Computed values

Formula & Symmetry & Method & Result \\
\hline
Cu$_2$Ir & C2/m, no. 12 & r²SCAN & C11 399 GPa; C12 138 GPa; C13 130 GPa; C22 361 GPa; C23 175 GPa; C33 300 GPa \\
C$_3$In$_3$Ti$_2$Zr$_4$ & C2/c, no. 15 & r²SCAN & product of resistivity and electron mean free path along the least favourable axis 87.7 ×10⁻¹⁶ Ω m² \\
F$_3$InK & C2/m, no. 12 & r²SCAN & electron effective mass along a direction 2° from the reciprocal axis c* 0.53 m_e; b-axis electron effective mass 0.73 m_e; electron effective mass at 2° from the a axis 3.8 m_e \\
trigonal CsHgScCl6 & P312, trigonal & r²SCAN+rVV10 shifted to the HSE06 gap & refractive index for 589 nm light polarised normal to the c axis 1.79; refractive index along the c axis at 589 nm 1.75 \\